HSE06 hybrid DFT run on near-interface Si dangling bond (back bonds: 2 Si, 1 O) in a HfO2/SiO2/Si(001) stack, 0.6 Å into the Si from interface 1, the upper (001) face of Si against SiO2, total charge +1, reaction: Si-H + H in a bond of the channel → bare Si + H2 (remark: one path at one site in one model; the reactants have a lower arrangement; this method missed its lab check) finished: E(initial) w.r.t. isolated neutral DB + gas-phase H2 + hole at E_VBM(Si) = -0.51 eV
HSE06 hybrid DFT run on a Si dangling bond (backed by three Si) near the interface of HfO2 on Si(001), 0.6 Å into the Si from interface 1, the upper (001) face of Si against HfO2, total charge +1, reaction: among the atoms of Si-H + H on an anion, a step that breaks Si-H and O-H and forms Si-H and O-H (remark: one path at one site in one model; the reactants have a lower arrangement; this method missed its lab check) finished: E(initial) w.r.t. isolated neutral DB + gas-phase H2 + hole at E_VBM(Si) = -1.42 eV
HSE06 hybrid DFT run on a Si dangling bond (backed by three Si) near the interface of SiO2 on Si(001), 0.7 Å into the Si from interface 2, total charge +1, reaction: Si-H + H on an anion → bare Si + H2 (remark: one path at one site in one model; an end point may not be fully relaxed; the reactants have a lower arrangement; this method missed its lab check) finished: E(initial) w.r.t. isolated neutral DB + gas-phase H2 + hole at E_VBM(Si) = 0.01 eV